Simulation summary

| crystal | symmetry | case | theory | remark | result |
|---|---|---|---|---|---|
| InAs | - | Sn dopant on an As site, defect charge +1, spin moment 2 μ_B, concentration 1·10²⁰ cm⁻³, neglecting scattering by free electrons and holes | r2SCAN + T-matrix and Boltzmann transport | this method missed its lab check on dopants that give free carriers; the defect's scattering is probably a little low; leaves out scattering by the defect's spin or reorientation; rough, as its electronic state depends on the k-points; the host's gap nearly or wholly closes in this functional; sensitive to a small gap between the defect's levels | average phonon-defect relaxation rate 1/τ at 0.5 THz, force-constant change only 0.26 ns⁻¹; average phonon-defect relaxation rate 1/τ at 1 THz, force-constant change only 16 ns⁻¹; average phonon-defect relaxation rate 1/τ at 1.5 THz, force-constant change only 73 ns⁻¹; average phonon-defect relaxation rate 1/τ at 2 THz, force-constant change only 62 ns⁻¹ |
| GaSb | - | H interstitial, charge state +1, free-carrier scattering neglected, defect concentration 1 × 10²⁰ cm⁻³ | PBEsol (partly with r2SCAN force constants) + T-matrix and Boltzmann transport | the same calculation in r2SCAN missed its lab check on dopants that give free carriers; the defect's scattering is probably a little low; the host's gap nearly or wholly closes in this functional; rough, as an atom is too loosely held to be harmonic | average phonon-defect relaxation rate 1/τ at 0.5 THz, force-constant change only 0.092 ns⁻¹; average phonon-defect relaxation rate 1/τ at 1 THz, force-constant change only 7.4 ns⁻¹; average phonon-defect relaxation rate 1/τ at 1.5 THz, force-constant change only 39 ns⁻¹; average phonon-defect relaxation rate 1/τ at 2 THz, force-constant change only 21 ns⁻¹; average phonon-defect relaxation rate 1/τ at 3 THz, force-constant change only 3.1 ns⁻¹ |
| GaN | - | Nb dopant on a Ga site, charge state +1, 1 unpaired electron, free-carrier scattering neglected, defect concentration 1 × 10²⁰ cm⁻³ | HSE06 (partly with r2SCAN force constants) + T-matrix and Boltzmann transport | the same calculation in r2SCAN missed its lab check on dopants that give free carriers; the defect's scattering is probably a little low; leaves out scattering by the defect's spin or reorientation; from a small supercell, whose images affect the defect strongly | average phonon-defect relaxation rate 1/τ at 1 THz, force-constant change only 0.34 ns⁻¹; average phonon-defect relaxation rate 1/τ at 1.5 THz, force-constant change only 2.5 ns⁻¹; average phonon-defect relaxation rate 1/τ at 2 THz, force-constant change only 19 ns⁻¹; average phonon-defect relaxation rate 1/τ at 3 THz, force-constant change only 77 ns⁻¹; average phonon-defect relaxation rate 1/τ at 4 THz, force-constant change only 48 ns⁻¹; average phonon-defect relaxation rate 1/τ at 6 THz, force-constant change only 33 ns⁻¹ |
| ZnTe | - | F dopant on a Te site, charge state +1, off-center F, free-carrier scattering neglected, defect concentration 1×10²⁰ cm⁻³ | r2SCAN + T-matrix and Boltzmann transport | this method missed its lab check on dopants that give free carriers; the defect's scattering is probably a little low | average phonon-defect relaxation rate 1/τ at 0.5 THz, force-constant change only 0.96 ns⁻¹; average phonon-defect relaxation rate 1/τ at 1 THz, force-constant change only 80 ns⁻¹; average phonon-defect relaxation rate 1/τ at 1.5 THz, force-constant change only 70 ns⁻¹; average phonon-defect relaxation rate 1/τ at 2 THz, force-constant change only 71 ns⁻¹ |
| ZnInGaO4 | No. 160 | Sc dopant on an In site, ordered approximant, 1×10²⁶ neutral defects/m³ | PBEsol (partly with r2SCAN force constants) + T-matrix and Boltzmann transport | the same calculation in r2SCAN missed its lab check; the real, disordered material conducts heat much less well | average phonon-defect relaxation rate 1/τ at 0.5 THz, force-constant change only 0.00025 ns⁻¹; average phonon-defect relaxation rate 1/τ at 1 THz, force-constant change only 0.0047 ns⁻¹; average phonon-defect relaxation rate 1/τ at 1.5 THz, force-constant change only 0.037 ns⁻¹; average phonon-defect relaxation rate 1/τ at 2 THz, force-constant change only 8.7 ns⁻¹; average phonon-defect relaxation rate 1/τ at 3 THz, force-constant change only 7.7 ns⁻¹ |
| C | No. 227 | substitutional Zn impurity, defect conc. 1E20/cm³, zero charge, 2 unpaired e⁻ | r2SCAN + T-matrix and Boltzmann transport | this method missed its lab check; leaves out scattering by the defect's spin or reorientation; rough, as its spin state depends on the k-points | average phonon-defect relaxation rate 1/τ at 4 THz, force-constant change only 42 ns⁻¹; average phonon-defect relaxation rate 1/τ at 6 THz, force-constant change only 1000 ns⁻¹; average phonon-defect relaxation rate 1/τ at 8 THz, force-constant change only 390 ns⁻¹; average phonon-defect relaxation rate 1/τ at 12 THz, force-constant change only 150 ns⁻¹; average phonon-defect relaxation rate 1/τ at 16 THz, force-constant change only 220 ns⁻¹; average phonon-defect relaxation rate 1/τ at 24 THz, force-constant change only 120 ns⁻¹ |
| c-BAs | - | Cl interstitial, charge state +1, free-carrier scattering neglected, defect concentration 1 × 10²⁰ cm⁻³ | HSE06 (partly with r2SCAN force constants) + T-matrix and Boltzmann transport | the same calculation in r2SCAN missed its lab check on dopants that give free carriers; from a small supercell, whose images affect the defect strongly; rough, as an atom is too loosely held to be harmonic | average phonon-defect relaxation rate 1/τ at 1.5 THz, force-constant change only 0.26 ns⁻¹; average phonon-defect relaxation rate 1/τ at 2 THz, force-constant change only 1.3 ns⁻¹; average phonon-defect relaxation rate 1/τ at 3 THz, force-constant change only 77 ns⁻¹; average phonon-defect relaxation rate 1/τ at 4 THz, force-constant change only 43 ns⁻¹; average phonon-defect relaxation rate 1/τ at 6 THz, force-constant change only 61 ns⁻¹; average phonon-defect relaxation rate 1/τ at 8 THz, force-constant change only 72 ns⁻¹ |
| AlN | - | As dopant on an Al site, charge state -1, 1 unpaired electron, free-carrier scattering neglected, defect concentration 1 × 10²⁰ cm⁻³ | HSE06 (partly with r2SCAN force constants) + T-matrix and Boltzmann transport | the same calculation in r2SCAN missed its lab check on dopants that give free carriers; the defect's scattering is probably a little low; leaves out scattering by the defect's spin or reorientation; from a small supercell, whose images affect the defect strongly | average phonon-defect relaxation rate 1/τ at 2 THz, force-constant change only 1.7 ns⁻¹; average phonon-defect relaxation rate 1/τ at 3 THz, force-constant change only 17 ns⁻¹; average phonon-defect relaxation rate 1/τ at 4 THz, force-constant change only 160 ns⁻¹; average phonon-defect relaxation rate 1/τ at 6 THz, force-constant change only 140 ns⁻¹; average phonon-defect relaxation rate 1/τ at 8 THz, force-constant change only 140 ns⁻¹; average phonon-defect relaxation rate 1/τ at 12 THz, force-constant change only 140 ns⁻¹ |
| ZnO | - | Pt dopant on a Zn site, neutral defect with 2 unpaired electrons, Pt moved off its site, 1 × 10²⁰ defects per cm³ | r2SCAN + T-matrix and Boltzmann transport | this method missed its lab check; leaves out scattering by the defect's spin or reorientation; the longest shear waves are probably too slow; rough, as an atom is too loosely held to be harmonic | average phonon-defect relaxation rate 1/τ at 0.5 THz, force-constant change only 2.4 ns⁻¹; average phonon-defect relaxation rate 1/τ at 1 THz, force-constant change only 220 ns⁻¹ |
| c-BN | - | Ti interstitial, neutral point defects, number density 1·10²⁰ cm⁻³ | r2SCAN + T-matrix and Boltzmann transport | this method missed its lab check | average phonon-defect relaxation rate 1/τ at 3 THz, force-constant change only 0.42 ns⁻¹; average phonon-defect relaxation rate 1/τ at 4 THz, force-constant change only 1.4 ns⁻¹; average phonon-defect relaxation rate 1/τ at 6 THz, force-constant change only 8.4 ns⁻¹; average phonon-defect relaxation rate 1/τ at 8 THz, force-constant change only 33 ns⁻¹; average phonon-defect relaxation rate 1/τ at 12 THz, force-constant change only 210 ns⁻¹; average phonon-defect relaxation rate 1/τ at 16 THz, force-constant change only 240 ns⁻¹ |
| sapphire (Al2O3) | - | Fe interstitial, defect charge +1, spin moment 3 μ_B, concentration 1·10²⁰ cm⁻³, neglecting scattering by free electrons and holes | HSE06 (partly with r2SCAN force constants) + T-matrix and Boltzmann transport | the same calculation in r2SCAN missed its lab check on dopants that give free carriers; the defect's scattering is probably a little low; leaves out scattering by the defect's spin or reorientation | average phonon-defect relaxation rate 1/τ at 2 THz, force-constant change only 2.4 ns⁻¹; average phonon-defect relaxation rate 1/τ at 3 THz, force-constant change only 15 ns⁻¹; average phonon-defect relaxation rate 1/τ at 4 THz, force-constant change only 60 ns⁻¹; average phonon-defect relaxation rate 1/τ at 6 THz, force-constant change only 160 ns⁻¹; average phonon-defect relaxation rate 1/τ at 8 THz, force-constant change only 170 ns⁻¹; average phonon-defect relaxation rate 1/τ at 12 THz, force-constant change only 160 ns⁻¹ |
| cubic BP | - | La dopant on a B site, defect charge +1, spin moment 1 μ_B, off-site La configuration, n_def = 1×10²⁰ cm⁻³, scattering by free carriers excluded | PBEsol (partly with r2SCAN force constants) + T-matrix and Boltzmann transport | the same calculation in r2SCAN missed its lab check on dopants that give free carriers; leaves out scattering by the defect's spin or reorientation; rough, as its electronic state depends on the k-points; sensitive to a small gap between the defect's levels | average phonon-defect relaxation rate 1/τ at 1.5 THz, force-constant change only 0.51 ns⁻¹; average phonon-defect relaxation rate 1/τ at 2 THz, force-constant change only 2.0 ns⁻¹; average phonon-defect relaxation rate 1/τ at 3 THz, force-constant change only 30 ns⁻¹; average phonon-defect relaxation rate 1/τ at 4 THz, force-constant change only 300 ns⁻¹; average phonon-defect relaxation rate 1/τ at 6 THz, force-constant change only 160 ns⁻¹; average phonon-defect relaxation rate 1/τ at 8 THz, force-constant change only 150 ns⁻¹ |
| diamond cubic Si | Fd-3m | interstitial Co, charge +1, 2 unpaired electrons, no free-carrier scattering, 1e20 defects/cm³ | r2SCAN + T-matrix and Boltzmann transport | this method missed its lab check on dopants that give free carriers; leaves out scattering by the defect's spin or reorientation | average phonon-defect relaxation rate 1/τ at 1 THz, force-constant change only 0.0011 ns⁻¹; average phonon-defect relaxation rate 1/τ at 1.5 THz, force-constant change only 0.0077 ns⁻¹; average phonon-defect relaxation rate 1/τ at 2 THz, force-constant change only 0.040 ns⁻¹; average phonon-defect relaxation rate 1/τ at 3 THz, force-constant change only 0.93 ns⁻¹; average phonon-defect relaxation rate 1/τ at 4 THz, force-constant change only 13 ns⁻¹; average phonon-defect relaxation rate 1/τ at 6 THz, force-constant change only 27 ns⁻¹ |
| beta-Ga2O3 | - | Ba dopant on a Ga site, tetrahedrally coordinated Ga site, charge state -1, free-carrier scattering neglected, defect concentration 1 × 10²⁰ cm⁻³ | r2SCAN + T-matrix and Boltzmann transport | this method missed its lab check on dopants that give free carriers; the defect's scattering is probably a little low | average phonon-defect relaxation rate 1/τ at 1.5 THz, force-constant change only 25 ns⁻¹; average phonon-defect relaxation rate 1/τ at 2 THz, force-constant change only 230 ns⁻¹; average phonon-defect relaxation rate 1/τ at 3 THz, force-constant change only 170 ns⁻¹; average phonon-defect relaxation rate 1/τ at 4 THz, force-constant change only 150 ns⁻¹; average phonon-defect relaxation rate 1/τ at 6 THz, force-constant change only 120 ns⁻¹ |
| 4H-SiC | - | Cd dopant on a Si site, hexagonal Si position in the 4H lattice, charge q = +1, 3 unpaired e⁻, free-carrier scattering omitted, defects at 1E20/cm3 | r2SCAN + T-matrix and Boltzmann transport | this method missed its lab check on dopants that give free carriers; the defect's scattering is probably a little low; leaves out scattering by the defect's spin or reorientation | average phonon-defect relaxation rate 1/τ at 2 THz, force-constant change only 0.33 ns⁻¹; average phonon-defect relaxation rate 1/τ at 3 THz, force-constant change only 1.7 ns⁻¹; average phonon-defect relaxation rate 1/τ at 4 THz, force-constant change only 6.1 ns⁻¹; average phonon-defect relaxation rate 1/τ at 6 THz, force-constant change only 79 ns⁻¹; average phonon-defect relaxation rate 1/τ at 8 THz, force-constant change only 130 ns⁻¹; average phonon-defect relaxation rate 1/τ at 12 THz, force-constant change only 84 ns⁻¹ |